Simulation summary

| compound | symmetry | system | theory | remark | result |
|---|---|---|---|---|---|
| PtAl₂ (platinum dialuminide) | Fm3̄m | Al-site vacancy | DFT-PBEsol | the same calculation in r2SCAN missed its lab check on diffusion in compounds | migration barrier 0.95 eV; sum of defect formation energy and migration barrier, stoichiometric crystal at 300 °C 3.13 eV |
| Al₄Ca | I4/mmm | Al-site vacancy | RPBE | the same calculation in r2SCAN missed its lab check on diffusion in compounds | migration barrier in the basal plane 0.09 eV; sum of defect formation energy and basal-plane migration barrier, stoichiometric crystal at 300 °C 0.69 eV; migration barrier along c 0.21 eV; activation energy for diffusion along c (formation + migration), stoichiometric crystal at 300 °C 0.81 eV |
| Al₃Ti (titanium trialuminide) | I4/mmm | Al-site vacancy, D022 structure | DFT-PBEsol | the same calculation in r2SCAN missed its lab check on diffusion in compounds | migration barrier in the basal plane 0.75 eV; sum of defect formation energy and basal-plane migration barrier, stoichiometric crystal at 300 °C 3.12 eV; basal-plane migration barrier relative to the lowest metastable state on the path 0.53 eV; migration barrier along c 1.17 eV; activation energy for diffusion along c (formation + migration), stoichiometric crystal at 300 °C 3.54 eV |
| diffusion of the interstitial N along the Σ3 (112)[1-10] symmetric tilt grain boundary in CsCl-type IrAl | - | - | DFT-r2SCAN | not checked against measurements | [11̄0] migration barrier 1.38 eV; [111̄] migration barrier 2.02 eV; lowest-direction migration energy relative to bulk 0.90 eV; migration barrier in the easiest direction minus the bulk's, plus the segregation energy -1.27 eV |